Computed values

Q: What does a mean-field microkinetic model on rev-vdW-DF2 (worse than guessing on published processes) give for thermal ALD of RhSi on Si-terminated MnP-type RhSi(011) (axes b < a < c) from Rh(Me-amd)(CO)2, then Si2H6 (doses: 10 Pa for 2 s then 100 Pa for 10 s, with 5 s purges, Me-amd: N,N'-dimethylacetamidinate) (remark: this model missed its lab check; growth from the precursor alone may be false; the precursor already loosens a ligand as it lands; the model has no sink for the precursor's carbon, so any that stays limits growth; unlimited, CVD-like growth from an endless supply of gas, with solid C favoured)?
A: The net Rh growth per cycle (200 °C) is 3.5 atoms/nm², the net Si growth per cycle (200 °C) is 4.7 atoms/nm², the net Rh growth per cycle (300 °C) is 380 atoms/nm², the net Si growth per cycle (300 °C) is 500 atoms/nm², the net Rh growth per cycle (400 °C) is 14000 atoms/nm² and the net Si growth per cycle (400 °C) is 19000 atoms/nm².

Q: What does a mean-field microkinetic model on optB88-vdW//rev-vdW-DF2 (worse than guessing on published processes) give for thermal ALD of Rh on Rh(211) from Rh(acac)(CO)2, then B2H6 (doses: 10 Pa for 2 s then 100 Pa for 10 s, with 5 s purges, acac: acetylacetonate) (remark: this model missed its lab check; every site acts as a step edge in the model; the precursor already loosens a ligand as it lands; the model has no sink for the precursor's carbon, so any that stays limits growth; saturation is unsure, as dense layers rebuild the surface; no growth of Rh, with solid B favoured; that may be false, as this functional puts deposition too far uphill)?
A: The net Rh growth per cycle (200 °C) is 0.00 atoms/nm², the net Rh growth per cycle (300 °C) is 0.00 atoms/nm² and the net Rh growth per cycle (400 °C) is 0.00 atoms/nm².